Computed values

Within DFT (r2SCAN), an O atom (bonded to 2 In and 1 Zn; 3.06 Å from the defect) at an O vacancy (charge 0; the missing O was bonded to 3 In and 1 Zn; nearest metals In at 1.7 Å, Zn at 2.0 Å, In at 2.5 Å, In at 2.9 Å and In at 2.9 Å) in amorphous InGaZnO4 of low density (5.53 g/cm³) (remark: not checked against measurements; a learned potential made the glass; with the core hole its sign may differ) is found to have a ΔE_B(O 1s, initial state) with respect to the pristine-film O average of -0.18 eV and a change in the atom's initial-state O 1s binding energy on introducing the defect of 0.29 eV.